Computed values

* InGaZnO<sub>4</sub> (space group R3m) doped with 3.1×10²¹ cm⁻³ Sc on 25% of the Ga sites, host crystal with unmixed Ga and Zn layers at its undoped r2SCAN lattice constants, regularly spaced neutral dopants, without spin-orbit effects: r²SCAN (remark: the same calculation in HSE06 missed its lab check) computed bandgap shift upon doping, measured between the host-like band edges 0.251 eV